formula & space group & case & theory & remark & result \\
\hline
fluorinated β-Ga2O3(010), with 2.9 terminal F and 8.7 bridging F per nm² & - & surface O atom (bonded to 3 Ga; 1.6 Å below the surface's top heavy atom; one of 4 alike) & r2SCAN ΔSCF on r2SCAN+rVV10 geometries & its lab check passed, but had no case like this; the surface is metastable, as it has a lower form & core-level O 1s binding energy (from the vacuum level, calibrated to one measured line) 537.50 eV; core-level O 1s binding-energy shift (relative to the substrate's own line) -0.37 eV; initial-state part of the O 1s shift (relative to the substrate's own line) -0.51 eV; final-state (screening) part of the O 1s shift (relative to the substrate's own line) 0.14 eV \\
single N atom inserted into amorphous TiSi & - & in one cell, at the highest saddle of the easiest endless path, with nearby atoms Si 1.81, Si 1.89, Ti 2.03, Ti 2.07, Ti 2.24 Å away, without zero-point energy & PBEsol on rescaled r2SCAN geometries & not checked against measurements; for H in metallic glasses such barriers are mostly above the measured ones; a learned potential made the glass & activation energy of permeation (per atom, from N2 gas) -0.02 eV; activation energy of diffusion 2.62 eV \\
scission of chemisorbed Ru(PF3) into adsorbed Ru and adsorbed PF3 on Al-terminated RuAl(100) & - & - & rev-vdW-DF2 & this method puts whole depositions too far uphill; an adsorbate has partly split & reaction energy (each species adsorbed separately) 0.12 eV \\
anatase TiO2 with 1 Si for Ti in 8 formula units & - & (001) film at 0% biaxial strain, space group P-42m, the ideal anatase cell's axes a ≤ b & PBEsol on r2SCAN+rVV10 geometries & not checked against measurements & mean Born effective charge of Ti along a 6.26 e; mean Born effective charge of Ti along b 6.26 e; mean Born effective charge of Ti along c 5.56 e; mean Born effective charge of Si along a 4.88 e; mean Born effective charge of Si along b 4.88 e; mean Born effective charge of Si along c 4.40 e \\
Cu adatom on freestanding 1H-MoS2 (monolayer, ε = 4% biaxial tension) with one S vacancy on each side, nearest to each other & - & - & rev-vdW-DF2 on r2SCAN+rVV10 geometries & not checked against measurements; leaving the opening costs more & barrier to pass through the sheet from where it lands 1.04 eV \\
GaN (wurtzite), La content 16.7% of cation sites & - & (0001) film, in-plane biaxial strain +3%, a single quasi-random Ga40La8N48 configuration & r2SCAN+rVV10 & - & mean Bader charge of Ga 1.61 e; mean Bader charge of La 1.87 e; mean Bader charge of N -1.65 e \\
dissociation step CH3OH(ad) → CH3(ad) + OH(ad) on β-Mo2N(001) with mixed Mo/N termination & - & - & harmonic transition-state theory on RPBE//rev-vdW-DF2 & - & log10 of the forward rate constant in s⁻¹ (200 °C) -0.8; log10 of the forward rate constant in s⁻¹ (300 °C) 1.6; log10 of the forward rate constant in s⁻¹ (400 °C) 3.3; log10 of the backward rate constant in s⁻¹ (300 °C, per site at unit coverages) -5.5; log10 of the reaction probability per collision from the gas (300 °C) -12.2 \\
C-substituted GaAs (F-43m, 3.12% C occupancy on the As site, 6.9×10²⁰ cm⁻³) & - & neutral dopants in a periodic supercell, undoped r2SCAN lattice parameters, without SOC & HSE06 on r2SCAN geometries & this method missed its lab check & rise of the absorption edge (undoped host with as many holes in rigid bands) 0.437 eV; optical effective mass (undoped host with as many holes in rigid bands) 0.403 m_e; unscreened plasma energy (undoped host with as many holes in rigid bands) 1.53 eV \\
aqueous-phase scission of the silicon–oxygen bond in Si(OSiH3)3-OSiH3 (a molecular model for SiO2) by the F⁻ ion & - & associative pathway, 3 additional explicit waters, etchant concentration 1 mol/L & ωB97M-V/SMD//B3LYP-D4 & this method missed its lab check & electronic energy of the reactant complex relative to the separated reactants -32.7 kJ/mol; electronic energy of the first transition state relative to the separated reactants (Si-F forms) -43.3 kJ/mol; electronic energy of the intermediate relative to the separated reactants (adduct) -63.8 kJ/mol; electronic energy of the second transition state relative to the separated reactants (Si-O breaks) -5.3 kJ/mol; electronic energy of the product complex relative to the separated reactants -54.4 kJ/mol \\
CHCHC(O)CHCCHC adsorbed on Ru(0001) & - & - & optB88-vdW//rev-vdW-DF2 & the same calculation in rev-vdW-DF2 missed its lab check & formation energy (against CH4(g), H2O(g) and H2(g)) 6.49 eV \\
an O vacancy near the interface of amorphous Al2O3 on β-Ga2O3(-201) & - & 1.9 Å into the amorphous Al2O3 from interface 2, at a site bonded to 3 Al & HISS & one site in one model; one charge is only metastable; a lower structure may be missing; the same calculation in HSE06 missed its lab check & transition level above valence band of β-Ga2O3 (+2/+1) 6.02 eV; transition level above valence band of β-Ga2O3 (+2/0) 5.43 eV \\
silicon & - & In–vacancy pair (VSi–InSi), charge -1, spin 1, about D3d symmetry, nucleus: In with 6 Si at 2.83 to 2.85 Å, part of the defect, 2.83 Å from the atom with the most spin & HSE06 & - & net spin on the atom (in its Voronoi cell) -0.021 electrons; net s spin on the atom (in its PAW sphere) -0.032 electrons; net p spin on the atom (in its PAW sphere) -0.061 electrons; net d spin on the atom (in its PAW sphere) 0.091 electrons \\
reaction [In(SO4)(H2O)5]⁺(aq) ⇌ [In(SO4)(OH)(H2O)4](aq) + H⁺(aq) & - & ligand, in any protonation state: sulfate & DLPNO-CCSD(T)/CBS//B3LYP-D4 plus ωB97M-V/SMD solvation with no outer waters and a literature proton hydration energy & the same calculation in ωB97M-V/SMD missed its lab check; the method's mean absolute error on like measurements is 4.4 log units & pKa at 25 °C 1.8 \\
molybdenum & Im-3m, cubic & randomly distributed C interstitials, defect-to-lattice-site ratio 12.0:100 & PBEsol & - & shortest distance from C to the nearest C 2.76 Å; shortest distance from C to the nearest Mo 1.94 Å; shortest distance from Mo to the nearest Mo 2.48 Å \\
coincidence interface of Mo(110) with Ta-terminated WC-type TaN(0001) & - & coincidence-site match of 15:14 surface cells, θ = 0.4°, TaN strain 1.4%, -0.7% & r2SCAN & not checked against measurements; an idealized interface & work of cleaving inside the Mo, leaving its interfacial layer attached 6.04 J/m² \\
half-Heusler MgCuSn & - & relaxed using the r2SCAN functional & HSE06 & - & ballistic conductance per area (across the (001) plane) 0.703 ×10¹⁵ S/m²; ballistic conductance per area (across the (110) plane) 0.687 ×10¹⁵ S/m²; ballistic conductance per area (across the (111) plane) 0.713 ×10¹⁵ S/m² \\